First-principles data

Calculations on a Cl atom (bonded to B, and to Si of the surface; one of 2 alike) of intact adsorbed BCl3 on bare β-Si3N4(10-10) (coverage 0.76 per nm²) with r2SCAN+rVV10 (remark: at best metastable, as a reacted form is lower; a bond of the surface opens) yield a r(Cl-B) of 2.03 Å, a distance from adsorbate Cl to the bonded surface Si atom of 2.20 Å and a height above the topmost non-hydrogen atom of the adsorbate-free surface of 2.5 Å.
Calculations on a Cl atom (in BCl2; bonded to B) of the adsorbed product of the step BCl3 → BCl2* + Cl* on bare (0001) surface of α-Al2O3 (coverage 0.73 per nm²) with r2SCAN+rVV10 (remark: the product may have lower forms) yield a r(Cl-B) of 1.75 Å and a height above the topmost non-hydrogen atom of the adsorbate-free surface of 2.4 Å.
Calculations on a Cl atom (in BCl2; bonded to B) of reacted BCl3 (split into BCl2 (on Ga and O) and Cl (on Ga)) on bare β-Ga2O3 (010) surface (coverage 0.73 per nm²) with r2SCAN+rVV10 (remark: the surface is metastable, as it has a lower form; other products may be lower) yield a r(Cl-B) of 1.81 Å and a height above the topmost non-hydrogen atom of the adsorbate-free surface of 2.3 Å.